First-principles data

Task: estimate the r2SCAN+rVV10 result for the reaction O-AlMe2* + H2O2 → O-AlMe(OOH)* + CH4 (co-reactant's ligand exchange; following O-H* + AlMe3 → O-AlMe2* + CH4; the grafted Al is bonded to one O and one OH of the surface) on α-cristobalite SiO2(101) at a hydroxyl coverage of 4.9 nm⁻² (one OH per silanol Si) (simulation box cross-sectional area: 1.63 nm2).
Answer: final-state Al–O bond length (new bond) 1.79 Å and final-state H–O bond length (new bond) 0.98 Å